Within DFT (r2SCAN), Ba2Pd4AuGe3 [P-4m2] is found to have a shear modulus of 19.2 GPa, a Young's modulus of 53.7 GPa, a Poisson ratio of 0.40, a density of 8.65 g/cm³, a hydrostatic bulk modulus of 86.6 GPa and a universal anisotropy index of 0.99.
monoclinic Rb3La2CeO6 [C2/m] was studied in hybrid DFT (HSE06), where its sizes of the largest moments within atomic spheres (Ce) equals 0.94 μB.
monoclinic CaBi2O5 [P2_1/c] was studied in DFT (r2SCAN), where its energy above hull equals 118 meV/atom, its cohesive energy equals 4.17 eV/atom, its density equals 6.12 g/cm³ and its formation energy with spin-orbit coupling equals -1.453 eV/atom.
rhombohedral Sr3ScCrO6 [R-3c] was studied in r²SCAN+U, where its mean Bader basin volume (Sr) equals 16.1 Å³, its mean Bader basin volume (Sc) equals 9.0 Å³, its mean Bader basin volume (Cr) equals 7.5 Å³ and its mean Bader basin volume (O) equals 13.9 Å³.
Within DFT (r2SCAN), the 99Ru Mössbauer parameters of tetragonal Hf3Ru4Zn [P4/mmm] is found to have a mean isomer shift against Ru metal of -0.21 mm/s.
orthorhombic Ba4InIrO8 [Cmmm] was studied in hybrid DFT (HSE06), where its sizes of the largest moments within atomic spheres (Ir) equals 0.90 μB and its sizes of the largest moments within atomic spheres (O) equals 0.18 μB.
monoclinic La8Sb3As3 [C2] was studied in r²SCAN+rVV10, where its states at the Fermi level equals 0.96 per eV per atom.
orthorhombic Ba3Au2Al2 [Immm] was studied in DFT (r2SCAN), where its states at Fermi level with spin-orbit coupling equals 0.60 per eV per atom.
Within DFT (r2SCAN), monoclinic Na3Cr2TiS6 [C2/m] is found to have an electron mass (along a) of 0.85 m_e and an electron mass (along b) of 2.4 m_e.
monoclinic Cu2CdGeTe3Se [Cm] was studied in r²SCAN+rVV10, where its mean Bader basin volume (Cu) equals 16.5 Å³, its mean Bader basin volume (Cd) equals 23.3 Å³, its mean Bader basin volume (Ge) equals 20.0 Å³, its mean Bader basin volume (Te) equals 36.1 Å³ and its mean Bader basin volume (Se) equals 29.4 Å³.
hexagonal Mg4IrPdGe2 [P-6m2] was studied in DFT (r2SCAN), where its electrons per atom (filled shells, Ir 5d) equals 8.4, its band centre from the Fermi level (filled shells, Ir 5d) equals -3.01 eV, its electrons per atom (filled shells, Pd 4d) equals 9.5, its band centre from the Fermi level (filled shells, Pd 4d) equals -4.09 eV, its electrons per atom (filled shells, Ge 4s) equals 1.6 and its band centre from the Fermi level (filled shells, Ge 4s) equals -9.28 eV.
Within DFT (r2SCAN), trigonal AcScPd2Ga2 [P-3m1] is found to have a unscreened plasma energy of free electrons of 3.80 eV, a least unscreened plasma energy over polarisations of 3.33 eV, a lowest plasmon of 12.49 eV, a plasmonic quality −ε1/ε2 at 633 nm of 0.23, a sunlight absorbed by an opaque piece of 43 % and a daylight through a 10 nm film of 39 %.
antipolar orthorhombic HfO2 was studied in DFT (r2SCAN), where its distance to the next valence band equals 0.00 eV.
Within DFT (r2SCAN), KCoOsP2 [I-4m2] is found to have a formation energy of -0.57 eV/atom.
AgPtCl2F4 [C2/m] was studied in DFT (r2SCAN), where its nearest neighbours (Pt–F) equals 1.95 Å, its nearest neighbours (Pt–Cl) equals 2.29 Å and its nearest neighbours (Ag–F) equals 2.36 Å.
Within DFT (r2SCAN), cubic MgHfIrZn [F-43m] is found to have a colour CIELAB (L*) of 67, a colour CIELAB (a*) of 4, a colour CIELAB (b*) of -13 and a colour CIELAB (C*) of 14.